First-principles data

crystal & space group & case & functional & result \\
\hline
Cd2HgTe3 & Cc & negative charge carriers (e⁻) & HSE06 with spin–orbit coupling & Seebeck coefficient at 300 K (doping 1e+18 per cm³) -159 μV/K; Seebeck coefficient at 300 K (doping 1e+19 per cm³) -50 μV/K \\
cadmium chloride & R-3m & - & r²SCAN+rVV10 & mean phonon frequency (Cd) 99 cm-1; mean phonon frequency (Cl) 174 cm-1 \\